## bismuth disulfide (space group No. 12), at 4 GPa
DFT (PBEsol) results
volume: 21.4 Å³/atom

## Ag4Ni2PtCo (space group No. 107)
MS-B86bl results
net magnetic moment: 0.38 μB/atom

## Pt2Cu3 (space group I4/mmm)
DFT (PBEsol) results
lowest optical phonon at the zone centre (negative if imaginary): 78.53 cm⁻¹

## In2Au8Sb (space group No. 12)
PET-MAD-S 1.6 (machine-learned potential) results
volume: 20.2 Å³/atom

## Fe6Pt3PdNi2 (space group P4/mmm)
hybrid DFT (HSE06) results
calculated band gap: 0.00 eV

## Zr4CrAlN2 (space group P-6m2)
RPA@r2SCAN results
remark: doubtful: it includes the strain energy of another functional's geometry
formation energy: -0.86 eV/atom

## Mo2CaO5 (space group No. 59)
DFT (PBEsol) results
density of states within about 0.4 eV of the Fermi level: 0.432 states/eV per atom

## MoLi4Cs2O6 (space group No. 164)
DFT (r2SCAN) results
mean electron effective mass: 1.40 m_e